Computed values

Formula & Symmetry & Case & Functional & Remark & Result \\
\hline
interstitial carbon close to the interface of nitridated SiO$_{2}$ on the polar faces of 4H-SiC & - & 1.8 Å into the amorphous SiO2 from interface 1, the Si face, (0001), of 4H-SiC against nitrided SiO2, bonded to 1 C + 1 H at charge +2, bonded to 1 C + 2 Si at charge -2 & HSE06 & one site in one model; a metastable level; its rebonding leaves an atom further out short of a bond; the defect moves or rebonds away from this site; not converged with the cell's size; this method missed its lab check; includes rebonding & E$_{opt}$(+1 → +2) above E$_{V}$ of 4H-SiC -0.38 eV; relaxation energy after the vertical transition from charge +1 to +2 1.05 eV; 1D configuration coordinate offset ΔQ, charge states +2/+1 7.6 amu^½ Å \\
SiH(NMe2)3 adsorbed on 4H-SiC(0001), with one H on each top Si atom & - & non-dissociative adsorption, θ = 1.02 nm⁻² & ωB97M-V//r2SCAN+rVV10 & not checked against measurements & ΔE$_{ads}$ (negative means binding) -0.60 eV \\
La$_{2}$Si$_{2}$O$_{7}$ glass & - & reaction Si-O + H2 → Si-H + H-O of one molecule with one Si-O bond, for one 1.63 Å Si–O bond chosen for a low-energy transition state, attacked Si bonded to 4 O, leaving O bonded to 1 Si and 2 La at 99° and 124° to that bond & PBE0-D3(BJ) on r2SCAN+rVV10 geometries & a learned potential made the glass & theoretical electronic gap of the cell at k = 0 before the gas molecule enters 6.59 eV; theoretical Γ–Γ gap of the periodic cell at the reactant-complex geometry 6.50 eV; theoretical Γ-point electronic gap of the cell in the reaction's final state 6.73 eV \\
Ni(CO)/NiSi$_{2}$(111) (Si-terminated, Si precoverage 10.4 nm⁻²) & - & surface cell area 1.15 nm² & rev-vdW-DF2 & - & nearest-neighbour Ni_ads–Si_surf distance 2.38 Å; shortest bond from adsorbate Ni to surface Ni 2.42 Å; length of the Ni–C bond in the adsorbed state 1.76 Å; length of the C–O bond in the adsorbed state 1.16 Å \\
Cu & #225 & cleavage along a (111) plane doped with Ru at Cu sites, Ru areal density 18.09 nm⁻², i.e. 1 per 2D primitive cell, uncharged cell, interlayer spacing 2.06 Å at the cut & PBEsol on rescaled r2SCAN geometries & not checked against measurements; may be of another magnetic state & relaxed work of separation W$_{sep}$ (both surfaces combined) 3.92 J/m^2 \\
unsupported 6-cation-layer Hf$_{0.5}$Zr$_{0.5}$O$_{2}$ ($\bar{1}$11) slab cleaved from the monoclinic P21/c phase & - & Hf and Zr in alternate planes, with 2 H2O taken up on each face, doped with 1 Ge for Hf per 44 Å² cell, dopants in the second cation layer at the face with the higher vacuum level before doping & r2SCAN+rVV10 & not checked against measurements; sensitive to the arrangement of H; the k-mesh can miss a band edge & E$_{vac}$ − E$_{VBM}$ at the face with the higher vacuum level before doping 6.52 eV; ionization potential, face with the lower vacuum level before doping 6.47 eV; EA, face with the higher undoped vacuum level 2.52 eV; electron affinity at the face with the lower pre-doping vacuum level 2.46 eV; theoretical E$_{g}$ (counting any surface states) 4.01 eV \\
interstitial W inside the layer in free-standing monolayer 2H-WTe2 & - & - & HSE06 & the spin is unsure; such sites, shapes and spins missed their lab check & overall spin moment when the charge is -2 2 Bohr magnetons \\
gaseous P(NH2)(NHtBu)2 & - & name: aminobis(tert-butylamino)phosphine & binary-encounter-Bethe (BEB) theory on G0W0 levels//ωB97X-D3(BJ) & not checked against measurements & Maxwellian electron-impact ionization rate coefficient at T$_{e}$ = 2 eV 1.1e-15 m³/s; Maxwellian electron-impact ionization rate coefficient at T$_{e}$ = 3 eV 8e-15 m³/s; Maxwellian electron-impact ionization rate coefficient at T$_{e}$ = 5 eV 4.9e-14 m³/s; Maxwellian electron-impact ionization rate coefficient at T$_{e}$ = 10 eV 2.5e-13 m³/s \\